{"compound": "an O vacancy with added H and F near the interface of amorphous SiO2 on amorphous InGaZnO4", "system": "1.6 Å into the amorphous SiO2 from interface 1", "method": "r²SCAN", "remark": "one site in one model; one charge is only metastable; includes a wider rearrangement of the stack; the same calculation in HSE06 missed its lab check", "transition level above valence band of amorphous InGaZnO4 (+2/0) [eV]": 2.61}